With optB86b-vdW, we obtain for Al$_2$B (P-3m1) a density of states within about 0.2 eV of the Fermi level of 0.274 states/eV per atom.
With LDA, we obtain for PtSi$_4$C$_4$Sn (P3m1) ((11-20) biaxial strain, ε = +1.5%) a density of states within about 0.2 eV of the Fermi level of 0.150 states/eV per atom.
Calculations on Rh$_2$ZnAl (Fm-3m) (uniaxially strained by +1% along [001]) with HSE06 yield a density of states within about 0.2 eV of the Fermi level of 0.218 states/eV per atom, a mean Fermi velocity of 10.06 10⁵ m/s, an energy relative to the unstrained cell of 0.962 meV/atom and a uniaxial stress, positive in tension of 2.316 GPa.
Calculations on CaGa2Si2 (P-3m1) with MS-B86bl yield a density of states within about 0.2 eV of the Fermi level of 0.169 states/eV per atom.
Calculations on YWO$_4$ (Cmmm) ((001) biaxial strain, ε = -1%) with LAK yield a density of states within about 0.2 eV of the Fermi level of 0.405 states/eV per atom.
With PBEsol+SOC, we obtain for VPd$_5$ (Cmmm) a density of states within about 0.2 eV of the Fermi level of 1.063 states/eV per atom, a largest spin moment on one atom of 0.788 μB and a largest orbital moment on one atom, in size of 0.009 μB.
Calculations on NbRuIrMo (Pmmm) with mBEEF yield a density of states within about 0.2 eV of the Fermi level of 0.944 states/eV per atom and a mean Fermi velocity of 5.446 10⁵ m/s.
With HSE06, we obtain for MoNiRu (P-6m2) a density of states within about 0.2 eV of the Fermi level of 0.966 states/eV per atom, a mean Fermi velocity of 3.904 10⁵ m/s, a shear modulus (Hill average) of 48.65 GPa, a Young's modulus (Hill average) of 138.1 GPa, an elastic constant C11 of 409.4 GPa and an elastic constant C12 of 268.9 GPa.
With r2SCAN+SOC, we obtain for VPd$_3$ (Pm-3m) a density of states within about 0.2 eV of the Fermi level of 1.204 states/eV per atom, a largest spin moment on one atom of 1.641 μB and a largest orbital moment on one atom, in size of 0.024 μB.
Calculations on W2P3 (P-6m2) with HSE12s yield a density of states within about 0.2 eV of the Fermi level of 0.178 states/eV per atom, a shear modulus (Hill average) of 113.8 GPa, a Young's modulus (Hill average) of 289.3 GPa, an elastic constant C11 of 311.1 GPa, an elastic constant C12 of 96.41 GPa and an elastic constant C13 of 164.0 GPa.
With HSE06, we obtain for NaS$_3$ (Imm2) a density of states within about 0.2 eV of the Fermi level of 0.130 states/eV per atom.
With PBEsol, we obtain for LaAu$_4$Zn (F-43m) a density of states within about 0.2 eV of the Fermi level of 0.552 states/eV per atom, a shear modulus (Hill average) of 10.34 GPa, a Young's modulus (Hill average) of 30.14 GPa, an elastic constant C11 of 129.8 GPa, an elastic constant C12 of 112.3 GPa and an elastic constant C44 of 11.57 GPa.